## α-cristobalite SiO2(101) slab terminated by 2.4 Me3SiO and 2.4 OH groups per nm² of surface, surface O atom (bonded to H and Si, and to Al of the adsorbate; 3.4 Å below the adsorbate-free surface's top heavy atom) beside intact adsorbed AlEt3, coverage 0.61 per nm²
r2SCAN ΔSCF on r2SCAN+rVV10 geometries results
remark: its lab check passed, but had no case like this; one of several forms of this termination
O 1s XPS binding energy referred to the vacuum level of the surface before adsorption and calibrated to a single measured peak: 538.85 eV
oxygen 1s core-electron binding energy shift (ΔCEBE) from the same level in the substrate: 1.59 eV
O 1s core-level shift excluding final-state screening, relative to the same line of the substrate: 1.43 eV
final-state (screening) contribution to the O 1s binding energy shift from the substrate line: 0.16 eV

## bare alpha-Al2O3 (0001), O atom (bonded to C, and to Al of the surface; one of 3 alike) of intact adsorbed W(CO)6, coverage 0.73 per nm²
r2SCAN ΔSCF on r2SCAN+rVV10 geometries results
remark: its lab check passed, but had no case like this; less sure, as electrons probably drifted into a level that the hole pulls down
O 1s XPS binding energy referred to the vacuum level of the surface before adsorption and calibrated to a single measured peak: 540.71 eV
oxygen 1s core-electron binding energy shift (ΔCEBE) from the same level in the substrate: 5.38 eV
final-state (screening) contribution to the O 1s binding energy shift from the substrate line: -0.26 eV